Calculated properties

gas-phase dissociation Ta(OEt)2⁺ → Ta(OEt)⁺ + OEt by ωB97M-V//ωB97X-D3(BJ) (remark: not checked against measurements; a ground state's spin is unsure; spin-contaminated; a structure keeps a stray imaginary mode) => dissociation energy at 0 K 5.42 eV
gas-phase dissociation MeCHO⁺ → CH3CO⁺ + H, parent molecule: acetaldehyde by ωB97M-V//ωB97X-D3(BJ) (remark: not checked against measurements) => dissociation energy at 0 K 0.60 eV
gas-phase dissociation Si(iBu)F2⁺ → SiF2⁺ + iBu by ωB97M-V//ωB97X-D3(BJ) (remark: not checked against measurements) => dissociation energy at 0 K 5.39 eV
loss of H⁻ from gaseous RuH(CO)2⁻ to give Ru(CO)2 by ωB97M-V//ωB97X-D3(BJ) (remark: not checked against measurements; unsure, as CCSD(T) disagrees) => dissociation energy at 0 K 3.57 eV
the gas-phase dissociation Ru(CO)3(NCMe)⁺ → Ru(CO)2(NCMe) + CO⁺, NCMe: acetonitrile by ωB97M-V//ωB97X-D3(BJ) (remark: not checked against measurements; far from the other functionals) => dissociation energy at 0 K 9.54 eV
the gas-phase dissociation Mo(MeCp)(CO)2(NO)⁻ → Mo(CO)2(NO) + MeCp⁻ by ωB97M-V//ωB97X-D3(BJ) (remark: not checked against measurements; the double hybrid and the other functionals disagree) => dissociation energy at 0 K 4.30 eV
dissociation of GeBr⁺ in vacuum into a neutral germanium atom and a singly charged bromine cation by ωB97M-V//ωB97X-D3(BJ) (remark: not checked against measurements; an atom's spin-orbit lowering may be too small) => dissociation energy at 0 K 7.88 eV
gas-phase dissociation Ag(allyl)⁻ → Ag + allyl⁻ by ωB97M-V//ωB97X-D3(BJ) (remark: not checked against measurements) => dissociation energy at 0 K 1.50 eV
SiF⁺ + NH2 dissociation channel of isolated SiF(NH2)⁺ by ωB97M-V//ωB97X-D3(BJ) (remark: not checked against measurements) => dissociation energy at 0 K 2.49 eV
dissociation of gaseous NbO(OH)⁺ into Nb(OH) and O⁺ by ωB97M-V//ωB97X-D3(BJ) (remark: not checked against measurements) => dissociation energy at 0 K 13.87 eV
NbCl4⁺ + NCO dissociation channel of isolated NbCl4(NCO)⁺ by ωB97M-V//ωB97X-D3(BJ) (remark: not checked against measurements) => dissociation energy at 0 K 0.85 eV
gas-phase dissociation ScMe2(OH)⁻ → ScMe2⁻ + OH by ωB97M-V//ωB97X-D3(BJ) (remark: not checked against measurements) => dissociation energy at 0 K 5.19 eV